First-principles data

At the r2SCAN level, Y₄AuPSe₂ (P2/m) shows a real part of the relative permittivity at 633 nm of 1.9 and an imaginary part of the dielectric function at 633 nm of 5.0.